Computed values

bare Cu(111), bis(cyclopentadienyl)ruthenium adsorbed on a full inhibitor layer of butanethiol (bound by BuSH → C4H9S* + ½ H2; 6.1 per nm²), less one molecule per cell,, 1.48 nm² cell | r2SCAN+rVV10 | shortest H–S distance between the molecule and an inhibitor (H in the molecule, S in the inhibitor): 2.55 Å | height of the precursor Ru atom above the topmost heavy atom of the undisturbed layer: -2.2 Å | Bader net charge of the adsorbate: -0.04 e
bare Ru(0001), tricarbonyl(trimethylenemethane)ruthenium adsorbed on a full inhibitor layer of methanethiol (bound by MeSH → CH3S* + ½ H2; 6.3 per nm²), 1.57 nm² cell | r2SCAN+rVV10 | shortest H–S distance between the molecule and an inhibitor (H in the molecule, S in the inhibitor): 2.71 Å | height of the precursor Ru atom above the topmost heavy atom of the undisturbed layer: 3.4 Å | Bader net charge of the adsorbate: -0.02 e